DFT results

With LDA, we obtain for an antiparallel bilayer of CdCl2 on ZrSe2 sliding from AbC AcB to AbC BaC stacking (sites lettered from the bottom, anions in capitals, strained to a common lattice) (remark: not checked against measurements) an a of 3.722 Å, a change in the electrostatic potential rise from the vacuum below to the vacuum above of -58.1 mV, an out-of-plane 2D switchable polarisation (magnitude of ΔP_z/2) of 0.257 pC/m, an energy barrier to interlayer sliding away from AbC AcB stacking of 19.56 meV per unit cell, a ΔE_b/A for sliding out of AbC AcB stacking of 1.630 meV Å⁻² and an energy barrier to interlayer sliding away from AbC BaC stacking of 5.79 meV per unit cell. With HSE06, we obtain for a vacancy on the Ga site near the interface of SiO2 on both polar surfaces of GaN (5.9 Å into the GaN from interface 1, the Ga face, (0001), of GaN against SiO2, at a site bonded to 4 N) (remark: one site in one model; a metastable level; the defect moves or rebonds away from this site; not converged with the cell's size; an unsure charge correction; this method missed its lab check) an E_t − E_v (+3/0), GaN of 0.86 eV. Calculations on an O atom (bonded to 3 Ga and 1 Zn; 3.46 Å from the defect) at an O vacancy (charge 0; the missing O was bonded to 2 Ga and 2 Zn; nearest metals Ga at 1.6 Å, Ga at 1.8 Å, Zn at 2.5 Å, Zn at 2.6 Å and Zn at 2.8 Å) in amorphous Ga-Zn-O with Ga:Zn = 2:1 with LAK on r2SCAN geometries (remark: such values missed their lab check; a learned potential made the glass) yield a ¹⁷O quadrupolar coupling constant C_Q of -0.93 MHz. Calculations on Y_Al–La_Al in α-Al2O3 (R-3c) (charge +1, spin 1/2, about C1 symmetry, nucleus: O with 4 Al at 1.86 to 1.98 Å, 2.61 Å from the atom with the most spin) with r2SCAN on HSE06 geometries yield a ¹⁷O quadrupolar coupling constant C_Q of 2.11 MHz and a Voronoi spin population of the atom of 0.025 electrons. Calculations on Y_La–Si_La in hexagonal La2O3 (charge 0, spin 1/2, about Cs symmetry) with DD-PBE0 on HSE06 geometries (remark: this charge is never the stable one) yield a total lanthanum spin population of 0.42 electrons, a total oxygen spin population of 0.45 electrons, a total silicon spin population of 0.00 electrons and a total yttrium spin population of 0.13 electrons. Calculations on Sn_In point defect close to the interface of amorphous Al2O3 on amorphous In3GaZn2O8 (0.0 Å into the amorphous Al2O3 from interface 1, at a site bonded to 5 O) with HSE06 (remark: one site in one model) yield a total spin magnetic moment (q = +1) of 0.00 μB, a nearest-neighbor distance of the Sn atom, to O, charge state +1 of 1.970 Å and a partial charge of the tin atom from intrinsic atomic orbitals, charge state +1 of 1.76 e. Calculations on atomic N adsorbed on GaAs(100)-(2×2), ending in As dimers with one H each (coverage 0.78 per nm², reacted: NH (with H from the surface, on As and Ga)) with rev-vdW-DF2//r2SCAN+rVV10 (remark: not checked against measurements; other products may be lower) yield an adsorption energy of the reacted state relative to the gas-phase molecule (negative if exothermic) of -4.76 eV. With HSE06, we obtain for a N_O center in monoclinic ZrO2 (P21/c) (on the O site with 3 Zr neighbours at a mean 2.09 Å, net spin 1 μB at charge +4 and 0 μB at charge +3, in a metastable form at charge +4) (remark: it has rearranged away from the named sites; one charge is never the lowest (negative U); the spin is unsure; the host also self-traps holes; such barriers missed their lab check, and real ones can be far lower) a classical hole capture barrier at charge +3 from the configuration coordinate diagram of 0.00 eV and a Marcus barrier for hole capture in charge state +3 of 0.00 eV. With HSE06 on r2SCAN geometries, we obtain for the gallium vacancy in the antimony core of the 30° Shockley partial in GaSb (F-43m) (Burgers vector 1/6⟨112⟩, line along ⟨110⟩, glide plane (111), core structure: glide set, with its core atoms paired along the line, one defect per 17.3 Å of line) (remark: not checked against measurements; an electronic state is unsure) a stable q (core site, E_F − E_V = E_g/2) of -2 e, a most stable charge state in the bulk with the Fermi level at mid-gap of -3 e, an ε(0/-1) − E_VBM in the bulk of 0.11 eV, an ε(-1/-2) − E_VBM in the bulk of 0.21 eV and an ε(-2/-3) − E_VBM in the bulk of 0.38 eV. Calculations on the decomposition of surface-bound AlH(CH3)2 to surface-bound Al(CH3)2 and H on Al-terminated RuAl(100) bearing a Cp precoverage of 3.1 per nm² (1.61 nm² cell) with rev-vdW-DF2 (remark: this method missed its lab check on clean surfaces' barriers; an adsorbed state may be short-lived) yield an activation energy from the adsorbed reactant of 0.92 eV and a reverse reaction barrier with respect to separately adsorbed products of 0.98 eV. With r2SCAN on PBEsol geometries, we obtain for randomly placed V atoms on Rh sites in Rh (Fm-3m) (12.0 per 100 lattice sites) a density of states at the Fermi level of 1.0 states/(eV atom). Calculations on a single Zr atom adsorbed on Nb(110) with transition-state theory on r2SCAN+rVV10 (remark: this method missed its lab check on barriers) yield a k_hop per path along the easiest direction (T = 25 °C) of 3.6e+09 s⁻¹, a k_hop per path along the easiest direction (T = 100 °C) of 1.2e+10 s⁻¹ and a k_hop per path along the easiest direction (T = 250 °C) of 4.8e+10 s⁻¹. With GGA-PBEsol, we obtain for Mn_2 on clean tetragonal W2N(001) (β-Mo2N structure) (lowest form found, including any reaction with the surface) (remark: the same calculation in r2SCAN+rVV10 missed its lab check; it reacts with the surface, and a lower structure may well be missing; its magnetic state differs between methods; the surface is metastable, as it has a lower form) a binding energy per atom relative to isolated adatoms (positive = bound) of -0.04 eV and an average energy per atom needed to remove all atoms of the cluster from the surface to vacuum as free atoms of 4.46 eV. Calculations on polar orthorhombic (Pca21) Hf0.5Zr0.5O2 with Y on 6.25% of the cation sites and W on 3.12% of the cation sites (stress-free, one quasi-random Zr15Hf14Y2WO64 cell, single domain, axis 1 the long one and 3 along the polarization as counted from fluorite) with r2SCAN+rVV10 yield a frozen-ion piezoelectric stress coefficient e33 of 0.63 C/m2, an e33 (internal-strain contribution) of -2.21 C/m2 and a clamped-ion component C33 of the elastic tensor of 434 GPa. Calculations on vacancy-assisted Pd migration in ZrB2 (P6/mmm) (on Zr's site, paired with a vacancy of Zr, rich limits set by the pure elements or spontaneous vacancies, ignoring other compounds) with r²SCAN (remark: this method missed its lab check; may not be converged with the cell's size; diffusion in real samples may be far faster) yield a Zr-rich activation energy for diffusion via equilibrium vacancies of 9.41 eV and a B-rich activation energy for diffusion via equilibrium vacancies of 6.21 eV. With GGA-PBEsol, we obtain for the band of the antisymmetric Ru-C stretch of CH bonded to two C and Ru (one mode per cell) at the reacting site after the step O-H* + RuCp2 → O-Ru(C5H5)* + CpH on hydroxylated m-HfO2(-111) surface (OH coverage: 2.3 nm⁻² terminal, 2.3 nm⁻² bridging) (1.3 nm² cell) (remark: not checked against measurements; the product may have lower forms; less sure, as it couples to atoms that were held; rough, from few k-points) an in-plane IR intensity per cell (x + y) of 81 km/mol. With DD-RSH-CAM, we obtain for a W_Hf center in HfSiO4 (I41/amd) a zero-phonon line for hole capture in charge state 0 of 4.78 eV, a relaxation energy for hole capture in charge state 0 of 1.58 eV, a mean phonon energy E_ph for capture of a hole by the 0 charge state of 63 meV, a Huang–Rhys factor (lower bound) for hole capture in the 0 charge state of 25.1, a classical energy barrier for hole capture by multiphonon emission at charge 0 of 1.62 eV and a luminescence band maximum for radiative capture of a hole by the defect with charge 0 of 3.20 eV. Calculations on hydrolysis of the Al–O bond in the Al2O3 cluster model Al(OH)F(H2O)-OAl(OH)2(H2O) by H2O in aqueous solution (3 further explicit waters, in pure water, hydrolysis) with ωB97M-V/C-PCM//B3LYP-D4 (remark: this method missed its lab check; the metal has fewer neighbors than in many solids, so may react far more easily than its film; the metal may hold too few waters; ωB97M-V's barriers on metals are below measured ones; forms with a further bridge, which can be much lower, were left out) yield an effective activation Gibbs energy at 25 °C (maximum rise above the lowest preceding minimum, reactants included) of 49.3 kJ mol⁻¹ and a log₁₀(k_TST/s⁻¹) per bond (pure H₂O, 25 °C) of 4.2. Calculations on the reaction SiH2Br2* → SiHBr2* + H* on Sc/Si-terminated ScSi(010) (axes c < a < b) with optB88-vdW//rev-vdW-DF2 (remark: the same calculation in rev-vdW-DF2 missed its lab check; it probably has a faster way to split; further bonds break past the saddle; the top lies below the separated reactants or products) yield an apparent activation barrier, referenced to the gas-phase reactant of -2.70 eV. Calculations on the etch step (*O)2SiF2 + HF(g) + HF(g) → (*O)SiF3 + *OH + HF(g) (HF breaking the Si-O back bond, with a second HF as the proton's relay; once the site has reacted with 1 HF) on α-cristobalite SiO2(101) with 4.9 NH2 per 100 Å² (1.63 nm² cell) with r2SCAN+rVV10 (remark: this method missed its lab check on barriers; a higher saddle may lie on the way; the surface is metastable, as it has a lower form) yield an E(TS) − E(adsorbed reactants) of 1.29 eV, a TS energy relative to isolated reactants of -0.12 eV and an E_a,rev (from adsorbed products) of 0.75 eV. Calculations on an O atom (neighbours Ga at 1.90 Å (which has 4 O), Ga at 1.93 Å (5 O), In at 2.06 Å (4 O); 2.32 Å from the defect) at an O vacancy (charge +2; the missing O was bonded to 1 In, 1 Ga and 1 Zn; nearest metals Ga at 2.1 Å, In at 2.4 Å, Zn at 2.4 Å, Zn at 2.8 Å and In at 3.2 Å) in a-InGaZnO4 at a low density of 5.24 g/cm³ with r2SCAN with a full core hole (remark: such values missed their lab check; a learned potential made the glass) yield an oxygen K-edge absorption threshold shift ΔE relative to the same atom in the absence of the defect of -0.56 eV and an O K-edge absorption centroid shift relative to the same atom without the defect of -0.46 eV. Calculations on an ordered monolayer of the sulfonic acid C12H26O3S (R-SO3H → RSO3* + ½ H2, R = dodecyl) on bare Pt(111) (3.75 molecules per nm², 1 per cell) with BEEF-vdW on rev-vdW-DF2 geometries (remark: not checked against measurements) yield a monolayer formation energy per molecule from the uncoated substrate and the vapor (negative values favorable) of -0.88 eV and a work function of the bare surface of 5.92 eV. Calculations on a H_i center in Cu2O (Pn-3m) (net spin 1 μB at charge 0 and 0 μB at charge -1, in a metastable form at charge 0) with r²SCAN (remark: such values missed their lab check) yield a reorganization energy in charge state 0, from the optimized geometry of charge state -1 of 0.11 eV and a reorganization energy in charge state -1, from the optimized geometry of charge state 0 of 0.11 eV. With r2SCAN on HSE06 geometries, we obtain for Al_Si–Al_Si in beta-Si3N4 (P63/m) (charge -1, spin 1/2, about Cs symmetry, nucleus: Si with 4 N at 1.69 to 1.75 Å, 4.32 Å from the atom with the most spin, mean of 2 alike) (remark: the isotropic part lacks core polarization) an A_iso(²⁹Si) of 1.14 MHz and an anisotropic part b of the silicon-29 hyperfine interaction (where A∥ = a + 2b) of -0.14 MHz.